Computed values

RPBE gives an N dangling bond (backed by two Al and one Ga) near the interface of Si3N4 on the polar faces of Al0.25Ga0.75N (0.8 Å into the Al0.25Ga0.75N from interface 2, the N face, (000-1), of Al0.25Ga0.75N against Si3N4, total charge 0, reaction: N-H + H′2 → N-H′ + HH′) (remark: one path at one site in one model; an end point may not be fully relaxed; more than one step, with one saddle converged; not checked against measurements) a forward barrier of 0.67 eV.
r²SCAN+rVV10 on r²SCAN geometries predicts that interstitial Ni in amorphous CaMgSi2O6 (charge state 0, ground-state site in each structural model, averaged over models) (remark: not checked against measurements; a learned potential made the glass) has a solution energy (against bulk Ni) of 2.10 eV and a solution energy (against a free Ni atom) of -2.75 eV.